Calculated properties

HSE06 on r²SCAN geometries run on MoS2, primary S recoil, 2H polytype, 3-fold Mo-coordinated, 150-atom supercell at 0 K, r2SCAN+rVV10 lattice constants, recoil along [-1 0.04 0.96 0.42], 4° from the nearest bond direction, impact parameter 0.2 Å to the Mo atom 2.4 Å ahead, single trajectory at a 24.8 eV recoil (remark: not checked against measurements) finished: trajectory maximum of E_pot − E_pot(perfect crystal) = 19.84 eV
r²SCAN molecular dynamics run on Sb2Te3, primary Te recoil, tetradymite structure, 3-fold coordinated by Sb, 140-atom supercell at 0 K, r2SCAN+rVV10 lattice constants, recoil ~3° from [000-1] and 121° from a bond direction, impact parameter 2.2 Å with the Sb atom 4.8 Å ahead, single trajectory at 10.9 eV recoil energy finished: excess potential energy over the defect-free crystal at t = 78.57 fs = 5.92 eV, excess potential energy over the defect-free crystal at t = 121.07 fs = 5.85 eV, excess potential energy over the defect-free crystal at t = 179.05 fs = 8.43 eV, excess potential energy over the defect-free crystal at t = 261.55 fs = 8.58 eV, excess potential energy over the defect-free crystal at t = 396.55 fs = 7.12 eV, excess potential energy over the defect-free crystal at t = 591.55 fs = 6.86 eV
r²SCAN molecular dynamics run on InGaZnO4, primary O recoil, layered Ga/Zn-ordered structure (b < a < c), PKA bonded to 2 Ga and 2 Zn, 182-atom supercell at 0 K, recoil along [0.73 1 0.09], 38° from aiming at a bonded neighbour, passing 0.5 Å from the O atom 3.2 Å ahead, one trajectory after a 15.7 eV recoil (remark: may be off, as a trajectory didn't conserve energy well; may depend on the k-points and the cell's size) finished: excess potential energy over the defect-free crystal at t = 28.78 fs = 11.42 eV, excess potential energy over the defect-free crystal at t = 42.28 fs = 9.22 eV, excess potential energy over the defect-free crystal at t = 63.67 fs = 10.78 eV, excess potential energy over the defect-free crystal at t = 95.78 fs = 12.10 eV, excess potential energy over the defect-free crystal at t = 140.77 fs = 10.40 eV, excess potential energy over the defect-free crystal at t = 208.27 fs = 9.63 eV
PBEsol on r²SCAN geometries run on AlAs [F-43m], primary As recoil, 17.2 eV PKA bonded to 4 Al, 144-atom supercell, 0 K, recoil along [0.75 0.4 1], 54° from the direction to a bonded neighbor, impact parameter 1.4 Å relative to the As atom 3.8 Å ahead, single trajectory (remark: not checked against measurements) finished: trajectory maximum of E_pot − E_pot(perfect crystal) = 11.94 eV
PBEsol on r²SCAN geometries run on HfO2, primary O recoil, 192-atom monoclinic baddeleyite cell at 0 K, a < b < c setting, β = 99°, one event with 27.1 eV transferred to an atom bound to 3 Hf, knocked approximately 3° away from [100] and 34° away from a bonded neighbour, with the O atom 2.8 Å ahead lying 1.1 Å off the initial line of flight (remark: not checked against measurements) finished: trajectory maximum of E_pot − E_pot(perfect crystal) = 17.73 eV
r²SCAN molecular dynamics run on WSe2, recoiling Se atom, 2H polytype, bonded to 3 W, 150-atom cell at 0 K, at r2SCAN+rVV10's lattice, kicked about 3° off the line of one of its bonds, towards that neighbour, 3° from pointing at a bonded neighbour, 46° from the c axis, on a line that passes 0.1 Å from the W atom 2.5 Å ahead, one trajectory after a recoil of 35.7 eV finished: excess potential energy over the defect-free crystal at t = 6.09 fs = 3.95 eV, excess potential energy over the defect-free crystal at t = 8.71 fs = 10.27 eV, excess potential energy over the defect-free crystal at t = 13.79 fs = 25.97 eV, excess potential energy over the defect-free crystal at t = 20.2 fs = 12.29 eV, excess potential energy over the defect-free crystal at t = 27.2 fs = 4.93 eV, excess potential energy over the defect-free crystal at t = 42.1 fs = 9.19 eV
r²SCAN molecular dynamics run on Si2N2O, primary Si recoil, sinoite structure with axes ordered c < b < a, struck atom with 3 N and 1 O neighbours, 200-atom supercell at 0 K, kicked along [-0.25 0.69 1], 46° from pointing at a bonded neighbour, on a path that misses the O atom 3.3 Å ahead by 0.5 Å, one trajectory after a 46.9 eV recoil finished: excess potential energy over the defect-free crystal at t = 37.13 fs = 30.91 eV, excess potential energy over the defect-free crystal at t = 54.69 fs = 33.54 eV, excess potential energy over the defect-free crystal at t = 82.48 fs = 33.05 eV, excess potential energy over the defect-free crystal at t = 122.83 fs = 30.76 eV, excess potential energy over the defect-free crystal at t = 184.75 fs = 25.21 eV, excess potential energy over the defect-free crystal at t = 275.48 fs = 21.56 eV
r2SCAN run on GaP [F-43m], recoiling Ga atom, bonded to 4 P, 144-atom cell at 0 K, kicked about 3° off [-1-1-1], 68° from pointing at a bonded neighbour, on a line that passes 2.1 Å from the P atom 4.0 Å ahead, one trajectory after a recoil of 9.95 eV (remark: not checked against measurements) finished: trajectory maximum of E_pot − E_pot(perfect crystal) = 8.92 eV
HSE06 on r²SCAN geometries run on GaSb [F-43m], primary Sb recoil, 17.2 eV PKA bonded to 4 Ga, 144-atom supercell, 0 K, recoil along [-0.08 -1 -0.75], 33° from the direction to a bonded neighbor, impact parameter 0.7 Å relative to the Sb atom 4.3 Å ahead, single trajectory (remark: not checked against measurements) finished: trajectory maximum of E_pot − E_pot(perfect crystal) = 14.25 eV
PBEsol on r²SCAN geometries run on InGaAs2, primary As recoil, CuAu-ordered ZB, first shell 2 Ga and 2 In, 144 atoms per supercell, 0 K, recoil direction roughly 3° from [-1-1-1], 2° off the closest bond, b = 0.1 Å from the In atom 2.6 Å downstream, single run, E_R = 11.9 eV (remark: not checked against measurements) finished: trajectory maximum of E_pot − E_pot(perfect crystal) = 8.55 eV
r2SCAN run on BN [F-43m], recoiling B atom, bonded to 4 N, 184-atom cell at 0 K, kicked along [-1 -0.72 0.65], 11° from pointing at a bonded neighbour, on a line that passes 0.3 Å from the N atom 1.5 Å ahead, one trajectory after a recoil of 35.7 eV (remark: not checked against measurements) finished: trajectory maximum of E_pot − E_pot(perfect crystal) = 26.92 eV
r²SCAN molecular dynamics run on InP [F-43m], primary P recoil, PKA bonded to 4 In, 144-atom supercell, T = 0 K, recoil about 3° off [111] and 68° from the direction to a bonded neighbor, impact parameter 2.2 Å with the In atom 4.4 Å ahead, single trajectory at a PKA energy of 9.09 eV finished: excess potential energy over the defect-free crystal at t = 39.33 fs = 6.17 eV, excess potential energy over the defect-free crystal at t = 62.14 fs = 8.26 eV, excess potential energy over the defect-free crystal at t = 88.23 fs = 8.02 eV, excess potential energy over the defect-free crystal at t = 129.97 fs = 7.90 eV, excess potential energy over the defect-free crystal at t = 192.58 fs = 7.34 eV, excess potential energy over the defect-free crystal at t = 291.71 fs = 7.63 eV
RPBE on r²SCAN geometries run on SiO2, recoiling Si atom, α-quartz structure, bonded to 4 O, 180-atom cell at 0 K, kicked about 3° off [0001], 42° from pointing at a bonded neighbour, on a line that passes 0.9 Å from the O atom 4.3 Å ahead, one trajectory after a recoil of 46.9 eV (remark: not checked against measurements) finished: trajectory maximum of E_pot − E_pot(perfect crystal) = 32.52 eV